Calculated properties

Ti4BN2 (Cmcm), dilute Sc solute by r2SCAN -> ΔH_sol(Sc on Ti site) -0.29 eV, enthalpy of solution of Sc substituting for Ti at the solubility limit 0.44 eV, ΔV per Sc-for-Ti substitution 4.0 Å³